## orthorhombic barium sulphate(001) surface (Pnma, orthorhombic), 3.6 Å thin film
vdW-DF3-opt2 results
VBM depth below vacuum: 6.55 eV

## rhombohedral potassium hexafluoroosmate(V) (R-3, rhombohedral), (11-20) surface plane, 7.5 Å thin film
vdW-DF-C09 results
VBM depth below vacuum: 7.11 eV

## tetragonal PdNa2H4(101) surface (I4/mmm, tetragonal), 12.3 Å thin film
LAK results
VBM depth below vacuum: 5.08 eV

## tetragonal YBa2O3F(100) surface (P4/nmm, tetragonal), 6.5 Å thin film
DFT-PBEsol results
VBM depth below vacuum: 3.52 eV

## ZnHgS2, thin film exposing the (110) face, about 8 Å thick, orientation given in the ordered crystal's axes, with selenium in place of the outermost sulfur
DFT (r2SCAN) results
VBM depth below vacuum: 5.89 eV

## orthorhombic ZnBeSe2(010) surface (Pmn2_1, orthorhombic), 7.6 Å thin film
DFT (r2SCAN) results
VBM depth below vacuum: 5.93 eV

## NiTaO4 (I41md), (110) surface, 4.6 Å film
DFT-PBEsol results
VBM depth below vacuum: 6.99 eV

## RaS2 (C2/c), (010) surface, 9.6 Å film
hybrid DFT (HSE06) results
VBM depth below vacuum: 4.86 eV

## KLaSSe (R3m), (11-20) surface, 4.3 Å film
DFT (r2SCAN) results
VBM depth below vacuum: 4.99 eV

## tetragonal HgLi2SiSe4(100) surface (I-42m, tetragonal), 8.6 Å thin film
EV93 results
VBM depth below vacuum: 4.60 eV

## scheelite-type ScVO4 (I41/a), (001) surface, 7.9 Å film
DFT (r2SCAN) results
VBM depth below vacuum: 8.14 eV

## PdPS (P213), (001) surface, 11.6 Å film
rMS-RPBEl results
VBM depth below vacuum: 5.04 eV

## rhombohedral GeAs2Te4 (R-3m, rhombohedral), nanosheet, 1 ML
DFT (LDA) results
VBM depth below vacuum: 4.87 eV

## monoclinic Au2CsF7(001) surface (C2/c, monoclinic), 6.3 Å thin film
r2SCAN+D3(BJ)-ATM results
VBM depth below vacuum: 8.19 eV

## monoclinic Pt3TeS2Se3 (Cm, monoclinic), nanosheet, 2-layer slab
HSE12 results
remark: doubtful
VBM depth below vacuum: 5.26 eV

## monoclinic K2HOBr(010) surface (P2_1/m, monoclinic), 4.2 Å thin film
DFT-PBEsol results
VBM depth below vacuum: 5.02 eV